{"compound": "LaTi2AlO6", "space_group": "Pmc21, orthorhombic", "method": "HSE", "density of states within about 0.4 eV of the Fermi level [states/eV per atom]": 0.265}
{"compound": "silver aluminum sulfide (AgAlS2)", "space_group": "P3m1, trigonal", "system": "substitutional hafnium on the silver site (Hf(Ag)), on 1 of 9 sublattice sites", "method": "GGA-PBEsol", "substitution energy [eV]": 0.41}
{"compound": "CdSn2S3", "space_group": "Imm2, orthorhombic", "method": "rVV10", "energy of formation [eV/atom]": -0.59}
{"compound": "In3Al3P5As", "space_group": "P1, triclinic", "system": "neutral vacancy on the phosphorus sublattice (V(P)) (site 4 of 5), 24-atom supercell, elemental reference states", "method": "MS-B86bl", "remark": "doubtful: it includes the strain energy of another functional's geometry", "defect formation energy [eV]": 3.19}
{"compound": "Rb3NbSeSTe2", "space_group": "Cm, monoclinic", "method": "GGA-PBEsol", "static permittivity": 8.2}
{"compound": "Bi2Sb2S3Se3", "system": "neutral Se vacancy (next to 3 Bi and 2 Sb) in a sheet, 30-atom cell", "method": "HISS", "electron affinity [eV]": 4.25}
{"compound": "Pt3SeS5", "space_group": "Cm, monoclinic", "system": "2D sheet, N = 2 layers", "method": "r²SCAN+rVV10", "remark": "doubtful", "ionization energy [eV]": 5.67}
{"compound": "padmaite (PdBiSe)", "system": "(001) surface, film thickness 9.6 Å", "method": "r²SCAN+SOC", "density of states within about 0.2 eV of the Fermi level [states/eV per atom]": 0.473}